HfTiNbSn (space group P4mm), +0.8% biaxial strain in the (001) plane | HISS | density of states within about 0.2 eV of the Fermi level 0.425 states/eV per atom | mean Fermi velocity 5.355 10⁵ m/s | energy relative to the unstrained cell 1.842 meV/atom | mean in-plane stress, positive in tension 1.824 GPa
Ca6Cr2O (space group Fm-3m, #225) | HISS (remark: not the ground state) | calculated band gap 0.0 eV
Mn2NiO8 (space group P-3, #147), spins up-up-down | HSE06 | largest spin moment on one atom 1.561 μB
CI2Sc2 (space group P-3m1, #164) | RPA@r2SCAN | energy of formation -1.2 eV per atom
GeSiSn2V12 (space group Fm-3, #202) | r²SCAN | energy of formation -0.3 eV per atom
Pb2SeTe (space group P-3m1, #164) | r²SCAN | volume 40 Å³ per atom
Al3As7GaIn3 (space group R3m, #160) | HSE06 | calculated smallest direct gap 1.099 eV
oxygen (O) (space group I4/mmm, #139) | optB88-vdW | volume 11 Å³ per atom
WFe2Pt (space group I-4m2) | TASK | density of states within about 0.2 eV of the Fermi level 0.571 states/eV per atom | mean Fermi velocity 3.180 10⁵ m/s | spin polarisation near the Fermi level -23.13 % | largest spin moment on one atom 2.739 μB
In2Te (space group P63/mmc, #194) | WC | density of states within about 0.2 eV of the Fermi level 0.276 states/eV per atom
CPd3 (space group P6322, #182) | PBEsol | density of states within about 0.2 eV of the Fermi level 0.419 states/eV per atom
MnO8Pb3 (space group R-3m, #166) | rev-vdW-DF2 | energy of formation -1.0 eV per atom
AgAuGa6Ti8 (space group I4/mmm, #139) | PBEsol | energy of formation -0.5 eV per atom
Be3Cd5S7Te (space group Cm, #8), -3% uniaxial strain along [010], other dimensions held | HSE06 | calculated smallest direct gap 2.250 eV | energy relative to the unstrained cell 6.702 meV/atom | uniaxial stress, positive in tension -3.087 GPa
AgS2Y (space group R3m, #160) | TASK | onset of strong absorption (10 per μm) 3.582 eV | reflectance at 589 nm 17.35 % | refractive index at 589 nm 2.428 | extinction coefficient at 589 nm 0.000 | refractive index at 193 nm 2.586 | extinction coefficient at 193 nm 1.178
Ni2AgS4 (space group P2/m), -1.6% biaxial strain in the (001) plane | r²SCAN | longest distance from Ag to its first shell of neighbours 2.551 Å | strain normal to the (001) plane 1.847 %
Al5FeY3 (space group P-62m, #189) | PBEsol+SOC (remark: not the ground state) | net moment 0.1 μB per atom
tin dioxide (SnO2) (space group Pbca, #61) | SevenNet-0 (machine-learned potential) | energy of formation -1.6 eV per atom [measured: SnO2 (rutile, P42/mnm): formation enthalpy -138.8 kcal/mol]
Pt7V (space group Fm-3m, #225), at 2 GPa | MEAM (force field) | volume 15 Å³ per atom
PbCo2F6 (space group P-31m) | r²SCAN | largest spin moment on one atom 2.759 μB
Fe3Ni2Pt (space group P3m1, #156), on the lattice of Ru3PtNi2 | HSE06 | density of states within about 0.2 eV of the Fermi level 0.384 states/eV per atom | spin polarisation near the Fermi level -34.10 % | largest spin moment on one atom 3.316 μB
Bi2CN2O2 (space group P63/mmc, #194) | GAM | energy of formation -0.5 eV per atom
GeSb6S10 (space group R-3m), at 0.5 GPa | r2SCAN+rVV10 | volume 23 Å³ per atom
La4Rh2Cu3Au (space group Cm) | MGGAC | density of states within about 0.2 eV of the Fermi level 0.609 states/eV per atom
Al2InN7Sc4 (space group R-3m, #166) | MS-PBEl | mean electron mass 0.44 electron masses
PSr (space group C2/m, #12) | HSE06 (remark: doubtful: the average over energy may be far from the value at the Fermi level itself, and can even change the other way) | density of states within about 0.2 eV of the Fermi level 0.331 states/eV per atom
BaLa5Se8 (space group I-4, #82) | r²SCAN | elastic constant C33 110.9 GPa | elastic constant C44 27.10 GPa | Poisson's ratio (Hill average) 0.294 | longitudinal speed of sound in a polycrystal 3.995 km/s | transverse speed of sound in a polycrystal 2.157 km/s | elastic Debye temperature 236.5 K
InKS2 (space group C2, #5) | r²SCAN | calculated band gap 2.9 eV
GeMn2Rh3 (space group P-3m1, #164) | SevenNet-0 (machine-learned potential) | volume 14 Å³ per atom
Mo2Se3Te (space group P-1, #2), P-1 order with 41% unlike pairs | BEEF-vdW (remark: doubtful: it includes the strain energy of another functional's geometry) | energy of formation -0.4 eV per atom
RhTi2 (space group I4/mmm, #139), at 10 GPa | r²SCAN | lattice constant a 3.002 Å | lattice constant c 9.609 Å | density 7.621 g/cm³ | mean distance to the nearest neighbour 2.635 Å | shortest distance from Ti to its first shell of neighbours 2.635 Å | longest distance from Ti to its first shell of neighbours 3.243 Å [measured: RhTi2 (MoSi2 type, I4/mmm) at ambient pressure: a = 3.06, c = 9.81 Å (alloy with 30 at.% Rh); RhTi2 (phase not stated) at ambient pressure: density 6.76 g/cm³]
Al2Ta5Ti (space group P-4m2, #115) | PBEsol | energy of formation -0.1 eV per atom